With DFT-PBEsol, we obtain for TiW₂B₆ in R3̄m, rhombohedral a formation energy per atom of -0.52 eV/atom.
Calculations on D019 Ti₃Ga (ε_[112̄0] = -1.5%, uniaxial) with r²SCAN+rVV10 yield a calculated band gap Eg of 0.00 eV.
Calculations on ordered MgS₀.₅Se₀.₅ in R3̄m, rhombohedral with WC yield an atomic volume of 18.8 Å3/atom.
Calculations on Mg₅ZnSSe₅ in Pm, monoclinic with DFT-PBEsol yield an effective mass of electrons of 0.19 mₑ.
With PET-MAD-S 1.6 (machine-learned potential), we obtain for ordered Si₀.₅Sn₀.₅ in Pmma, orthorhombic (-0.8% equibiaxial strain in (001)) a strain energy per atom of 1.050 meV per atom and a mean in-plane stress σ∥ (positive = tensile) of -0.786 GPa.
Calculations on LiCuBr2 in Pmn21 with HSEsol yield a calculated band gap Eg of 3.06 eV.
Calculations on rutile-type silicon dioxide (ε_[100] = +3%, uniaxial) with PET-OMat-S (machine-learned potential) yield a strain energy per atom of 7.312 meV per atom and a uniaxial stress (tension positive) of 9.806 GPa.
With DFT-PBE, we obtain for a nanosheet of tin(II) chloride (keeping the PbCl₂ lattice) an ionisation energy of 6.75 eV.